At the optB88-vdW level, InSn intermetallic (space group P4/mmm) (remark: without LO-TO splitting) shows a highest optical phonon frequency at Γ of 79 cm-1. At the PBEsol+D3 level, MgAs2P2 (space group P2_1/c) shows a calculated VBM–CBM gap of 0.00 eV. At the r²SCAN+D4 level, BaHBrCl (space group Pm) shows a frequency of the highest optical mode at Γ in the computed cell of 4350 cm-1. According to DFT-LDA, BCl (space group P4_2/nmc) has a min. optical phonon freq. at Γ (imag. as negative) of 15.93 cm-1. At the vdW-DF-cx level, LaNi intermetallic (space group Cmcm) shows a DOS near E_F (about ±0.2 eV) of 0.827 states/eV per atom and a mean Fermi speed of 4.084 10⁵ m/s. According to rVV10, In4SeS5 (space group Cm) has a ΔE_f of -0.62 eV atom⁻¹. According to DFT (PBEsol), CaLaIr intermetallic (space group I4mm) (in the CaLaNi lattice) has a direction-averaged Drude plasma frequency of 2.733 eV, a bare in-plane plasma frequency ω_p,ab of 3.220 eV, an orientationally averaged ρλ figure of merit of 29.54 10⁻¹⁶ Ω m² and an in-plane ρ_0 × λ (⊥ c) of 22.59 10⁻¹⁶ Ω m². At the hybrid DFT (HSE06) level, MoSi2-type Au2Al shows a cell volume per atom of 16.4 Å³/atom. According to PET-OMAD-S (machine-learned potential), MgHfIr2 (space group Fm-3m) has a K_0 of 193 GPa. According to MACE-MPA-0 (machine-learned potential), YNbO4 (space group C2/m) (remark: without LO-TO splitting) has a highest optical phonon frequency at Γ of 819 cm-1. As measured, YNbO4 (M fergusonite (monoclinic), C2/c) has a highest zone-centre phonon of 815 cm⁻¹ (powder, Raman-active modes only, Raman spectroscopy). According to hybrid DFT (HSE06), PdB2O4 (space group C2/c) has a calculated VBM–CBM gap of 1.63 eV. According to hybrid DFT (HSE06), Na2KPO3S (space group Cm) has a calculated VBM–CBM gap of 5.41 eV. At the DFT-LDA level, GaB4As4Sb (space group I-4) (remark: doubtful: it includes the strain energy of another functional's geometry) shows a ΔE_f of 0.07 eV atom⁻¹. At the DFT-LDA level, AlP (space group P42/mnm) (+1.5% biaxial strain in the (100) plane) shows a static relative permittivity of 10.6. When unstrained AlP (F-43m) is measured, the static permittivity is 9.8 (300 K). At the DFT (PBEsol) level, RbKAgP (rubidium potassium silver phosphide) (space group P2_1/m) (remark: doubtful) shows a static relative permittivity of 11.8. At the HISS level, CdGa4Bi4Se (cadmium gallium bismuth selenide) (space group R3m) shows a cell volume per atom of 30.7 Å³/atom. At the DFT (PBEsol) level, Rb3InP2 (rubidium indium phosphide) (space group Ibam) (in the K3InP2 lattice) shows a calculated E_g^dir of 0.831 eV. According to r²SCAN+SOC, PdAuAgIn (space group I-4m2) has a cell volume per atom of 17.3 Å³/atom. According to PET-OMat-S (machine-learned potential), SrPbAs (strontium lead arsenide) (space group Cmcm) has a cell volume per atom of 30.6 Å³/atom. According to WC, La2AuZnSi2 (space group P-6m2) has a DOS near E_F (about ±0.2 eV) of 0.891 states/eV per atom. At the optPBE-vdW level, 3R-TaS2 (-3% uniaxial strain parallel to [0001]) shows a min. optical phonon freq. at Γ (imag. as negative) of 220.6 cm-1. According to DFT (r2SCAN), NbP2 (niobium phosphide) (space group C2/m) has a cell volume per atom of 16.1 Å³/atom. At the MACE-MPA-0 (machine-learned potential) level, Ag3Tl2BiO6 (silver thallium bismuth oxide) (space group C2/m) (remark: doubtful: the cell and its end members may not have kept one structure) shows an energy relative to the composition-weighted average of AgTlO2 and AgBiO2 in their R-3m forms of -16.85 meV atom⁻¹. According to WC, Ru2CO (space group R3m) has a calculated VBM–CBM gap of 0.00 eV.